DFT-LDA predicts that a neutral Si-on-Sn antisite defect (SiSn) (next to 1 Ge, 1 Si and 2 Sn) in Sn5Ge4Si3 (Cm, monoclinic) (supercell of 36 atoms) has a DOS near E_F (about ±0.4 eV) of 0.156 states/eV per atom. r2SCAN meta-GGA gives In4BiLa3O12 (Pm, monoclinic) an orientationally averaged effective hole mass (harmonic average) of 2.844 m₀ and a ΔE_mix vs. Pnma LaInO3 and Pnma BiInO3 of 2.291 meV/atom.